Computed values

Substitutional Co (Au site) at the 1/2⟨110⟩ dislocation of 60° character in cubic Au in Fm-3m (dislocation with b = 1/2⟨110⟩ lying along ⟨110⟩ in the (111) slip plane, defect–image distance 8.7 Å along the line) was studied in DFT-PBEsol, where its distance from Co to its nearest atom (at the core) equals 2.67 Å, its Löwdin charge of Co (at the core) equals 0.25 e, its Hirshfeld moment of Co (at the core) equals 1.71 μB, its distance of its best site from the core's centre equals 5.8 Å and its excess Voronoi volume of its best site in the clean core equals -1.2 %.
Substitutional Co on the Ge site at a perfect screw dislocation in cubic Ge in Fd-3m (Burgers vector 1/2⟨110⟩, line along ⟨110⟩, core structure: glide set, reconstructed with a double period, one defect per 16.1 Å of line) was studied in DFT-r2SCAN, where its distance from Co to its nearest atom (in the bulk, charge -2) equals 2.32 Å, its Löwdin charge of Co (in the bulk, charge -2) equals 0.74 e and its Hirshfeld moment of Co (in the bulk, charge -2) equals 1.98 μB.
Within DFT-r2SCAN, interstitial Co at the 90° Shockley partial in Si in Fd-3m (Burgers vector 1/6⟨112⟩, line along ⟨110⟩, glide plane (111), core structure: glide set, with the single-period reconstruction, one defect per 15.4 Å of line) is found to have a distance from Co to its nearest atom (at the core, charge 0) of 2.21 Å, a Löwdin charge of Co (at the core, charge 0) of 0.48 e, a Hirshfeld moment of Co (at the core, charge 0) of 0.58 μB, a distance of its best site from the core's centre (charge 0) of 1.6 Å and an excess Voronoi volume of its best site in the clean core (charge 0) of -1.7 %.
Within DFT-r2SCAN, amorphous Y2Si2O7 with one added Co atom (charge state +2, averaged over the lowest-energy site in each cell) (remark: this method missed its lab check; a learned potential made the glass) is found to have a distance from Co to its nearest atom of 1.95 Å.